Simulation summary

| compound | case | theory | remark | result |
|---|---|---|---|---|
| neutral F atom interacting with a second neutral F atom in vacuum | lowest electronic state found, the interaction energy over the bare nuclei's repulsion | scalar-relativistic r2SCAN | not checked against measurements | screening function at an interatomic distance of 0.7 Å 0.0339; screening function at an interatomic distance of 0.8 Å 0.0196; screening function at an interatomic distance of 0.9 Å 0.0106; screening function at an interatomic distance of 1 Å 0.00492; screening function at an interatomic distance of 1.1 Å 0.00145; screening function at an interatomic distance of 1.2 Å -0.000581 |
| electron-impact polar dissociation of Zn(CF<sub>3</sub>) gas to CF<sub>3</sub>⁻ + Zn⁺ | - | CCSD(T)//ωB97X-D3(BJ) | not checked against measurements | 0 K thermochemical limit for the reaction 8.37 eV |